Simulation summary

Formula; System; Theory; Remark; Result
a-In-Zn-O (cation ratio In:Zn = 1:5); O atom (neighbours Zn at 1.88 Å (which has 4 O), Zn at 1.99 Å (5 O), Zn at 2.03 Å (5 O), Zn at 2.13 Å (5 O)), quenched sample no. 4, free of defects, convolved with a 1 eV broadening function, energies calibrated on the observed peak of ZnO; r²SCAN with a full core hole; "such values missed their lab check; a learned potential made the glass"; "onset of the O K-edge absorption (where the cross-section reaches 0.25 Mb) 531.54 eV; centroid of the O K-edge absorption (over 528 to 548 eV) 538.64 eV; peak energy of the O K-edge absorption (1st of 3 peaks) 534.7 eV; peak energy of the O K-edge absorption (2nd of 3 peaks) 537.2 eV; peak energy of the O K-edge absorption (3rd of 3 peaks) 539.5 eV"
otherwise H-terminated 4H-SiC(0001) with bilayer steps; "reaction CH3* + H* → CH2* + H2(g) (elimination from an adsorbed fragment; the group's H leaves with the other site's H) at two neighbouring atoms of a step's edge (C-CH3 and C-H), periodic surface cell, 2.62 nm²"; r²SCAN+rVV10; the saddle may be that of another motion; "H-H distance at the transition state (a bond that the reaction forms) 0.77 Å; C-H distance at the transition state (a bond that the reaction breaks, shorter of two) 2.19 Å; C-H distance at the transition state (a bond that the reaction breaks, longer of two) 2.37 Å; lower bound on the transition state's imaginary frequency 247 cm-1"
HBr-covered rutile SnO2(110) (3.1 HBr/nm², initially bare); 1.29 nm^2 surface supercell; r²SCAN+rVV10; sensitive to the slab's thickness; "highest occupied level of the slab's upper half (relative to vacuum) -7.30 eV; lowest unoccupied level of the slab's upper half (relative to vacuum) -5.57 eV"
SiO2(101) (α-cristobalite, 4.9 single silanols/nm²); "band of the antisymmetric N-C stretch of CH3 bonded to N (mixed with the rock of CH3 bonded to N; the lower in wavenumber of 2 such; one mode per cell) at the reacting site after the step O-Mo(NMe2)3* → O-MoH(NMe2)2* + MeN=CH2 (earlier: Mo(NMe2)4 binds at O-H and loses NMe2 as HNMe2), supercell cross-section 1.6 nm²"; PBEsol; "such values missed their lab check in r2SCAN+rVV10; the product may have lower forms"; harmonic wavenumber 986 cm-1
Pt(CH3)2(CO) + N2O → PtO(CH3)2(CO) + N2 (O transfer, gas phase); -; transition-state theory with Eckart tunneling on PBE0-D3(BJ)//ωB97X-D3(BJ); "the same calculation in ωB97M-V missed its lab check on rates; a lower saddle may exist; a far lower saddle may exist"; "log10 of the rate constant in cm³ molecule⁻¹ s⁻¹ (100 °C, high-pressure limit) -34.7; log10 of the rate constant in cm³ molecule⁻¹ s⁻¹ (200 °C, high-pressure limit) -30.1; log10 of the rate constant in cm³ molecule⁻¹ s⁻¹ (300 °C, high-pressure limit) -27.0; log10 of the rate constant in cm³ molecule⁻¹ s⁻¹ (400 °C, high-pressure limit) -24.9"
m-HfO2; defect pair of a nitrogen dopant on an oxygen site and a zirconium dopant on a hafnium site (N_O–Zr_Hf), charge -1, on the O site with 4 Hf at 2.14 to 2.25 Å, atom: Hf with 6 O at 2.06 to 2.26 Å and 1 N at 2.12 Å, 2.1 Å from the defect; PBEsol ΔSCF on r²SCAN geometries; "such values missed their lab check, which had only other elements; the frozen core may make Hf's shifts 10 to 20% too large"; core-level Hf 4f binding-energy shift (relative to the perfect crystal) -0.59 eV
fluorine interstitial defect in a-Ga-Zn-O, Ga/Zn = 1/1; site where it relaxes to a fluoride ion in the -1 charge state, d(F–Zn) = 2.01, 2.03, 2.43 Å, EF = EC, μ_F = ½E(F2); HSE06 (relaxed in HSE06); "a learned potential made the glass; not checked against measurements; one site in one model; includes a lasting rearrangement of the glass"; formation energy (charge -1) -4.22 eV
a-In-Zn-O (cation ratio In:Zn = 2:1); "In atom (bonded to 5 O; to 6 O without the defect; 2.40 Å from the defect) at an O vacancy (charge +2; the missing O was bonded to 3 In and 1 Zn; nearest metals Zn at 2.0 Å, In at 2.4 Å, In at 2.5 Å, In at 2.6 Å and In at 3.3 Å)"; HSE06 on r²SCAN geometries; "such values missed their lab check, which had only other elements; a learned potential made the glass"; quadrupole coupling C_Q of ¹¹⁵In 189 MHz